We ran HSE06 on V_O with added H near the a-SiO2/a-InGaZnO4 interface (0.3 Å into the amorphous SiO2 from interface 1) (remark: one site in one model; shallow levels aren't counted; the passivant doesn't stay bonded at the defect; its depth differs with its charge) and found that its stable charge state at the a-InGaZnO4 VBM is 3 e and its equilibrium charge state at E_F = E_C in a-InGaZnO4 is 1 e.